1. β-Si3N4(0001) with 6.0 NH2 and 6.0 NH per nm², etch step (*N)2(*NH)SiF + HCOOH(g) → (*N)2SiF(OCHO)···*NH2 (HCOOH adding across the Si-N back bond (to *NH)), 1.50 nm² cell: HSE06-D3(BJ)//r2SCAN+rVV10 (remark: r2SCAN+rVV10 missed its lab check on barriers; a lower path may exist) activation barrier relative to the adsorbed state 1.16 eV, saddle-point energy relative to the separated reactants 0.50 eV, energy barrier of the back reaction from an intermediate 0.21 eV